Crystal  Space group  Case  Theory  IP [eV]
La11Y5O24 (001) surface  C2, no. 5  top layer LaO2, then Y2O2, LaO2 and LaO2, from the bulk band edges  DFT-HSE06  5.4
Mg(ClO4)2  P21/c  (011) surface, ending in O over half a plane of O, Cl and 2 O, from the bulk band edges  DFT-HSE06  10.6
Ca2FeGaO5 (100) surface  Pnma, no. 62  top layer 2 O, then O, from the bulk band edges  r2SCAN+U  5.6
AgBiZrS4 (011) surface  Imma, no. 74  top layer half a layer of Bi, then Ag, from the bulk band edges  DFT-r2SCAN  5.1